CdFr4P2 (P63/mmc, no. 194) / r2SCAN+rVV10 / volume: 47.4 Å³ per atom